HSE06 on r2SCAN+rVV10 geometries run on free-standing (011) slab of polar orthorhombic (Pca21) HfO2 with 7 cation layers, polar axis ∥ c, adsorbate-free (remark: not checked against measurements) finished: energy of the parent bulk crystal relative to the bulk monoclinic (P21/c) phase = 72.4 meV per cation
r2SCAN on r2SCAN+rVV10 geometries run on free-standing (011) slab of polar orthorhombic (Pca21) ZrO2 with 16 cation layers, polar axis along c, clean surfaces, labeled by the as-cut polarization (remark: not checked against measurements) finished: energy of the parent bulk crystal relative to the bulk monoclinic (P21/c) phase = 50.0 meV per cation